Computed values

compound; symmetry; functional; result
LaAu12Al6; R-3m; DFT-r2SCAN; "plasma frequency ω_p 4.57 eV; square root of the mean-square Fermi velocity 8.01 ×10⁵ m/s; electrical resistivity times electron MFP 20.2 ×10⁻¹⁶ Ω m²; min. plasma freq. 4.28 eV; plasma frequency along the direction where it is highest 5.10 eV; product of resistivity and electron mean free path along the most favourable axis 16.4 ×10⁻¹⁶ Ω m²"
monoclinic BaLa2IrO6(O2); P2/m; DFT-r2SCAN; average volume per atom 14 Å^3/atom
Ce4CS3; P2/c; DFT-r2SCAN; "average Bader volume per Ce atom 21.1 Å^3; average Bader volume per C atom 20.5 Å^3; average Bader volume per S atom 27.1 Å^3"
orthorhombic LaIBr; Cmcm; DFT-HSE06; calculated band gap including spin-orbit coupling 0.00 eV
tetragonal Ca2NiIr3Si4; P-4m2; DFT-r2SCAN; "electric field gradient V_zz at Ca 1.70 ×10²¹ V/m²; electric field gradient asymmetry η at the calcium nucleus 0.20; unsigned quadrupole coupling constant (QCC) of Ca 1.68 MHz; highest nuclear quadrupole resonance frequency of calcium 0.358 MHz; electric field gradient V_zz at Ni -0.77 ×10²¹ V/m²; electric field gradient asymmetry η at the nickel nucleus 0.00"
triclinic CsFeHfS3; P-1; DFT-r2SCAN; magnetization M 0.0 μB per atom
monoclinic Rb2USnSe4; P2/m; DFT-HSE06; calculated E_g 1.6 eV
rhombohedral Ce3Pr4PmN8; R-3m; DFT-r2SCAN; formation enthalpy -1.6 eV atom⁻¹
trigonal NaLi2AcAs2; P-3m1; DFT-r2SCAN; "unsigned quadrupole coupling constant (QCC) of Li 0.028 MHz; highest nuclear quadrupole resonance frequency of lithium 0.014 MHz; electric field gradient V_zz at Ac -1.28 ×10²¹ V/m²; electric field gradient asymmetry η at the actinium nucleus 0.00; electric field gradient V_zz at As 1.01 ×10²¹ V/m²; electric field gradient asymmetry η at the arsenic nucleus 0.00"
trigonal Tl3Mn2VF9; P-3m1; r2SCAN+U; "Tl 6s orbital occupancy per atom 1.9; centre of gravity of the occupied Tl 6s states with respect to the top of the valence band -5.11 eV; Tl 6p orbital occupancy per atom 0.5; centre of gravity of the occupied Tl 6p states with respect to the top of the valence band -6.33 eV; Mn 3d orbital occupancy per atom 5.1; centre of gravity of the occupied Mn 3d states with respect to the top of the valence band -3.62 eV"
monoclinic Ba2GeBr6; P21/c; r2SCAN+rVV10; average electron effective mass 1.20 m0
triclinic K4HfS4; P-1; DFT-HSE06; "calculated lowest direct bandgap 4.17 eV; calculated band gap including spin-orbit coupling 4.12 eV; calculated min. direct gap (incl. SOC) 4.17 eV"